| Crystal | System | Method | Remark | Result |
|---|---|---|---|---|
| amorphous In-Ga-Zn oxide (In:Ga:Zn = 3:2:1) | Ga atom (bonded to 4 O; 3.72 Å from the defect) at interstitial H (charge -1; as H on metal; nearest metals In at 1.8 Å, In at 2.2 Å, Zn at 2.8 Å, In at 3.2 Å and Ga at 3.4 Å) | DFT (r2SCAN) | such values missed their lab check; a learned potential made the glass; usually not the lowest form at this charge | NQCC C_Q for Ga-71 13.8 MHz; quadrupole asymmetry parameter η 0.41 |
| amorphous In-Ga-Zn oxide (In:Ga:Zn = 1:3:6) | Ga atom (bonded to 4 O; 3.54 Å from the defect) at an O vacancy holding one H (charge -1; as H on metal; the missing O was bonded to 4 Zn; nearest metals Zn at 1.6 Å, Zn at 1.8 Å, Zn at 1.8 Å, Zn at 2.3 Å and Zn at 3.1 Å) | HSE06 on r2SCAN geometries | such values missed their lab check; a learned potential made the glass; metals trap two of the electrons, and in HSE06 such forms are almost never as stable as charge +1 | NQCC C_Q for Ga-71 -7.5 MHz |
| amorphous oxide of In and Ga in the atomic ratio 2:1 | Ga atom (bonded to 5 O; 3.75 Å from the defect) at an O vacancy with one H 2.6 Å away (charge -1; as H on metal; the missing O was bonded to 2 In and 1 Ga; the metals nearest to the vacant site are In at 1.4 Å, In at 1.9 Å, Ga at 2.2 Å, In at 3.4 Å and In at 3.4 Å) | HSE06 on r2SCAN geometries | such values missed their lab check; a learned potential made the glass; metals trap two of the electrons, and in HSE06 such forms are almost never as stable as charge +1 | NQCC C_Q for Ga-71 27.9 MHz |
| amorphous oxide of Ga and Zn in the atomic ratio 2:1 | Ga atom (neighbours O at 1.83, 1.85 and 1.95 Å; H at 1.52 Å; nearest metal Ga at 2.72 Å; 1.52 Å from the defect) at an O vacancy holding one H (charge -1; as H on metal; the missing O was bonded to 3 Ga; nearest metals Ga at 1.6 Å, Ga at 1.7 Å, Ga at 2.2 Å, Zn at 3.3 Å and Ga at 3.5 Å) | DFT (r2SCAN) | such values missed their lab check; a learned potential made the glass; metals trap two of the electrons | NQCC C_Q for Ga-71 -34.1 MHz; quadrupole asymmetry parameter η 0.80 |
| In-Ga-Zn oxide (amorphous, 2:3:1 metal atomic ratio) | Ga atom (bonded to 4 O; 3.65 Å from the defect) at an O vacancy (charge 0; the missing O was bonded to 2 Ga and 1 Zn; nearest metals Ga at 1.5 Å, Zn at 1.8 Å, In at 2.5 Å, Ga at 3.0 Å and Zn at 3.2 Å) | HSE06 on r2SCAN geometries | such values missed their lab check; a learned potential made the glass | NQCC C_Q for Ga-71 -12.0 MHz |
| amorphous oxide of In and Ga in the atomic ratio 1:5 | Ga atom (bonded to 4 O; to 5 O without the defect; 2.59 Å from the defect) at an O vacancy with one H 4.1 Å away (charge +1; as H on metal; the missing O was bonded to 3 Ga; the metals nearest to the vacant site are Ga at 2.2 Å, Ga at 2.6 Å, Ga at 2.9 Å, Ga at 3.1 Å and Ga at 3.1 Å) | HSE06 on r2SCAN geometries | such values missed their lab check; a learned potential made the glass | NQCC C_Q for Ga-71 19.0 MHz |
| amorphous In-Ga oxide (In:Ga = 1:2) | Ga atom (bonded to 5 O; to 6 O without the defect; 2.31 Å from the defect) at an O vacancy (charge 0; the missing O was bonded to 3 Ga; nearest metals Ga at 1.6 Å, Ga at 1.7 Å, Ga at 2.3 Å, Ga at 2.9 Å and Ga at 3.1 Å) | HSE06 on r2SCAN geometries | such values missed their lab check; a learned potential made the glass | NQCC C_Q for Ga-71 -16.7 MHz |
| In-Ga-Zn oxide (amorphous, 1:4:1 metal atomic ratio) | Ga atom (bonded to 4 O at 1.82 to 1.87 Å), defect-free, melt-quenched sample 3 | LAK on r2SCAN geometries | such values missed their lab check; a learned potential made the glass | NQCC C_Q for Ga-71 16.0 MHz |
| amorphous oxide of Ga and Zn in the atomic ratio 1:1 | Ga atom (bonded to 4 O at 1.82 to 1.87 Å), defect-free, melt-quenched sample 8 | LAK on r2SCAN geometries | such values missed their lab check; a learned potential made the glass | NQCC C_Q for Ga-71 10.0 MHz |
| underdense amorphous InGaZnO₄ of density 5.53 g/cm³ | Ga atom (with a share of the trapped electrons; neighbours O at 1.87, 1.87 and 2.04 Å; nearest metal Zn at 2.40 Å; 1.45 Å from the defect) at an O vacancy with one H 2.7 Å away (charge -1; as H on metal; the missing O was bonded to 1 Ga and 2 Zn; the metals nearest to the vacant site are Ga at 1.4 Å, Zn at 1.8 Å, Ga at 2.9 Å, Zn at 3.4 Å and Ga at 3.7 Å) | LAK on r2SCAN geometries | such values missed their lab check; a learned potential made the glass; metals trap two of the electrons, and in HSE06 such forms are almost never as stable as charge +1 | NQCC C_Q for Ga-71 -30.8 MHz; quadrupole asymmetry parameter η 0.78 |
| In-Ga-Zn oxide (amorphous, 1:2:1 metal atomic ratio) | Ga atom (bonded to 4 O; 2.55 Å from the defect) at interstitial H (charge -1; as H on metal; nearest metals Zn at 1.7 Å, Ga at 1.9 Å, Zn at 2.4 Å, Ga at 2.5 Å and In at 3.4 Å) | DFT (r2SCAN) | such values missed their lab check; a learned potential made the glass; usually not the lowest form at this charge | NQCC C_Q for Ga-71 17.1 MHz; quadrupole asymmetry parameter η 0.84 |
| glassy Ga₂O₃ | Ga atom (neighbours O at 1.85, 1.86, 1.92 and 1.96 Å; nearest metal Ga at 3.03 Å; 3.26 Å from the defect) at interstitial H (charge +1; as a hydroxyl; nearest metals Ga at 2.4 Å, Ga at 2.5 Å, Ga at 2.8 Å, Ga at 3.0 Å and Ga at 3.1 Å) | LAK on r2SCAN geometries | such values missed their lab check; a learned potential made the glass; includes a lasting rearrangement of the glass | NQCC C_Q for Ga-71 15.7 MHz; quadrupole asymmetry parameter η 0.62 |